{"compound": "AlBa2MnN3", "space_group": "P1", "method": "r2SCAN meta-GGA", "largest atom-resolved magnetic moment [μB]": 3.18, "magnetisation μ0M [T]": 0.04, "FM stabilisation energy against the most favourable competing order [meV per magnetic atom]": -132}